{"formula": "germanium", "case": "(As_Ge–P_Ge) defect complex, at the measured lattice, charge 0", "xc": "r²SCAN", "mean QTAIM charge q(Ge) of 3 atoms 2.6 Å from the centre of the defect [e]": 0.18, "mean QTAIM charge q(Ge) of 3 atoms 3.7 Å from the centre of the defect [e]": 0.10, "mean QTAIM charge q(Ge) of 3 atoms 4.4 Å from the centre of the defect [e]": 0.03, "mean QTAIM charge q(Ge) of 2 atoms 4.5 Å from the centre of the defect [e]": 0.00, "mean QTAIM charge q(Ge) of 3 atoms 5.0 Å from the centre of the defect [e]": 0.01}